According to r²SCAN+rVV10, B₂₅Si₈Mg₆.₈O₆₀.₂ glass (remark: a learned potential made the glass) has a density of 2.164 g/cm³, a Young's modulus of 46.0 GPa, a mean coordination of the cations of 3.58, a mean bond length of 1.580 Å and a formation energy of -2.68 eV/atom.
According to r²SCAN+rVV10, GeSiTeS glass (atomic ratio Ge:Si:Te:S = 47:15:29:9) (remark: a learned potential made the glass) has a density of 4.776 g/cm³, a Young's modulus of 43.4 GPa, a mean coordination of 3.23, a mean bond length of 2.511 Å and a formation energy of 0.0300 eV/atom.
According to DFT (r2SCAN), amorphous In49Sn39Zr12 oxide (remark: a learned potential made the glass) has a static dielectric constant of 18.4.
At the r²SCAN+rVV10 level, amorphous Si78B22 oxynitride with 54% N (remark: a learned potential made the glass) shows a density of 2.518 g/cm³, a Young's modulus of 136 GPa, a mean coordination of the cations of 3.75, a mean bond length of 1.650 Å and a formation energy of -1.75 eV/atom.
At the r²SCAN with HSE06's shift level, La₂₉.₂Y₇.₂Al₃.₆O₆₀ glass (remark: a learned potential made the glass) shows a computed Tauc gap of 5.05 eV and a refractive index at 633 nm of 2.046.
According to r²SCAN+rVV10, Si–Ca–O–N glass (33.8 at.% Si, 10.1 at.% Ca, 12.9 at.% O and 43.2 at.% N) (remark: a learned potential made the glass) has a density of 2.961 g/cm³, a Young's modulus of 160 GPa, a mean coordination of the cations of 4.49, a mean bond length of 1.966 Å and a formation energy of -1.62 eV/atom.
At the r²SCAN with HSE06's shift level, Al–Zr–O–N glass (22.3 at.% Al, 16.8 at.% Zr, 48.7 at.% O and 12.2 at.% N) (remark: a learned potential made the glass) shows a computed Tauc gap of 4.05 eV and a refractive index at 633 nm of 2.061.
At the r²SCAN+rVV10 level, Al₂₄.₃Zr₉Si₄.₁O₆₂.₆ glass (remark: a learned potential made the glass) shows a density of 3.679 g/cm³, a Young's modulus of 128 GPa, a mean coordination of the cations of 4.89, a mean bond length of 1.889 Å and a formation energy of -3.29 eV/atom.
At the DFT (r2SCAN) level, Sn₁₉.₈Ge₉.₆In₄.₈O₆₅.₉ glass (remark: a learned potential made the glass) shows a static dielectric constant of 13.5.
According to DFT (r2SCAN), amorphous Al30Sn30Zn25In15 oxide (remark: a learned potential made the glass) has a static dielectric constant of 13.2.
According to DFT (r2SCAN), Hf₂₀.₈Ta₈Zr₃.₂O₆₈ glass (remark: a learned potential made the glass) has a static dielectric constant of 20.1.
According to DFT (r2SCAN), Si₃₀.₈Y₃O₆₆.₂ glass (remark: a learned potential made the glass) has a static dielectric constant of 4.96.
At the r²SCAN with HSE06's shift level, Hf₃₀.₈Ba₃.₈O₆₅.₄ glass (remark: a learned potential made the glass) shows a computed Tauc gap of 5.58 eV and a refractive index at 633 nm of 2.021.
According to r²SCAN with HSE06's shift, amorphous In56Sn24W20 oxide (remark: a learned potential made the glass) has a computed Tauc gap of 3.36 eV and a refractive index at 633 nm of 2.111.
At the r²SCAN with HSE06's shift level, La₂₁.₉Ti₇.₆Mg₆.₈Y₃.₆O₆₀.₂ glass (remark: a learned potential made the glass) shows a computed Tauc gap of 4.70 eV and a refractive index at 633 nm of 2.057.
At the DFT (r2SCAN) level, glassy CoAlTaFe (atomic ratio Co:Al:Ta:Fe = 60:20:11:9) (remark: a learned potential made the glass) shows a density of 8.819 g/cm³, a mean coordination of 12.5, a mean bond length of 2.602 Å and a formation energy of -0.0560 eV/atom.